{"compound": "CrNbF6", "space_group": "No. 139", "method": "PBE+U", "density [g/cm³]": 2.99}
{"compound": "CsAgB2Se4", "space_group": "Ima2", "method": "r2SCAN+rVV10", "density [g/cm³]": 4.20, "energy above competing phases [meV/atom]": 124, "cohesive energy [eV/atom]": 3.81}
{"compound": "Th2NiBi2F2", "space_group": "No. 115", "method": "DFT (r2SCAN)", "density [g/cm³]": 11.02, "energy above competing phases [meV/atom]": 230, "cohesive energy [eV/atom]": 5.10, "states at Fermi level [per eV per atom]": 0.05}
{"compound": "Ra3As2S8", "space_group": "R-3c", "method": "r2SCAN+rVV10", "density [g/cm³]": 4.30, "energy above competing phases [meV/atom]": 39, "cohesive energy [eV/atom]": 4.01}